At the r2SCAN+rVV10 level, a substrate-free HfO₂ film with a thickness of 2 cation layers, cut parallel to the (111) plane of the polar Pca21 crystal (polar axis c, 1×2 cell, with 1 × (O²⁻ added on the positive face and O²⁻ taken off on the negative face) per 90 Å² cell, faces named by its polarization as cut) (remark: not checked against measurements; the film left that phase as it relaxed, and what it became depends on the search; the k-mesh can miss a band edge) shows an ionisation energy (polarization's positive face) of 6.76 eV, an ionisation energy (polarization's negative face) of 7.24 eV, an electron affinity (polarization's positive face) of 2.21 eV, an electron affinity (polarization's negative face) of 2.69 eV and a computed band gap (counting any surface states) of 4.55 eV.
At the HSE06 on r2SCAN+rVV10 geometries level, a free-standing (011) film of 8 cation layers cut from polar orthorhombic (Pca21) ZrO2 (polar axis c, at -1.5% biaxial strain, with 1 × (OH⁻ added on the positive face and H⁺ added on the negative face) per 37 Å² cell) (remark: not checked against measurements; sensitive to the arrangement of H; the k-mesh can miss a band edge) shows an ionisation energy (polarization's positive face) of 7.64 eV, an ionisation energy (polarization's negative face) of 6.59 eV, an electron affinity (polarization's positive face) of 2.66 eV, an electron affinity (polarization's negative face) of 1.61 eV and a computed band gap (counting any surface states) of 4.97 eV.
At the one-shot HSE06 on r2SCAN+rVV10 orbitals and geometries level, a substrate-free Hf₀.₅Zr₀.₅O₂ film with a thickness of 8 cation layers, cut parallel to the (101) plane of the polar Pca21 crystal (polar axis c, Hf and Zr in alternate planes, with 1 × (NH2⁻ added on the positive face and H⁺ added on the negative face) per 37 Å² cell) (remark: this method missed its lab check; sensitive to the arrangement of H; the k-mesh can miss a band edge) shows an ionisation energy (from the bulk band edge, polarization's positive face) of 7.26 eV and an ionisation energy (from the bulk band edge, polarization's negative face) of 6.84 eV.
At the r2SCAN+rVV10 level, a free-standing (100) film of 4 cation layers cut from body-centred tetragonal (P42/mnm) GaN (indexed on a 5.5 × 5.5 × 3.2 Å cell, bare) (remark: the same calculation in HSE06 missed its lab check; the k-mesh can miss a band edge) shows an ionisation energy (from the bulk band edge, mean of both faces) of 5.92 eV.
At the HSE06 on r2SCAN+rVV10 geometries level, a free-standing (100) film of 3 cation layers cut from anatase (I41/amd) TiO2 (bare) (remark: this method missed its lab check; it may have no barrier to the lower form; only metastable; the k-mesh can miss a band edge) shows an ionisation energy (from the bulk band edge, mean of both faces) of 7.75 eV.